{"formula": "CdCu2GeSTe3", "sg": "#8", "xc": "r2SCAN meta-GGA", "theoretical band gap Eg [eV]": 0.21}
{"formula": "CrFO4Y", "sg": "#12", "xc": "r2SCAN+U", "G-modulus [GPa]": 28, "Young's modulus (Y) [GPa]": 75}
{"formula": "Se2Si", "sg": "#137", "xc": "r2SCAN+rVV10", "magnetic moment per atom [μB per atom]": 0.00}
{"formula": "Sc3Te4", "sg": "#160", "xc": "vdW-DF3-opt2", "exfoliation energy per unit area [meV/Å²]": 20.9}